First-principles data

r²SCAN+rVV10 predicts that the reaction Sn-O + HF → Sn-F + H-O of one molecule with one Sn-O bond in amorphous phase of SnO2 (for one 1.93 Å Sn–O bond chosen for its low-energy transition state, attacked Sn coordinated by 5 O, leaving O by 2 Sn, Sn–O–Sn angle 141°) (remark: this method missed its lab check on reaction energies; a learned potential made the glass; other bonds change too; the search is unsure in glasses with a metal; the molecule falls apart with no barrier; the attacked bond doesn't fully break) has a ΔrE relative to the infinitely separated molecule and glass, negative if exoergic of -1.67 eV.